First-principles data

Calculations on the reaction O-H* + Mo(NMe2)4 → O-Mo(NMe2)3* + HNMe2 (Mo(NMe2)4 = tetrakis(dimethylamido)molybdenum) on non-crystalline HfO2 with 6.7 surface OH groups per square nanometer (supercell area of 1.19 nm²) with r²SCAN+rVV10 (remark: one patch of a glass that a learned potential made) yield a length of the Mo-O bond created by the reaction, measured in the product of 1.91 Å.
Calculations on the reaction O-H* + MoO2Cl2 → O-MoO2Cl* + HCl on hydroxylated rutile SnO2(110) (4.7 terminal and 4.7 bridging OH per nm²) (supercell area of 1.29 nm²) with r²SCAN+rVV10 (remark: sensitive to the slab's thickness) yield a length of the Mo-O bond created by the reaction, measured in the product of 1.81 Å.
Calculations on the reaction OMe* + MoOCl4 → MoOCl4(OMe)* (bound by one of its O in the place of that OMe) on α-cristobalite SiO2(101) with 4.9 OCH3 per nm² (1.63 nm² cell) with r²SCAN+rVV10 yield a length of the Mo-O bond created by the reaction, measured in the product of 1.83 Å and a length of the O-Si bond created by the reaction, measured in the product of 1.64 Å.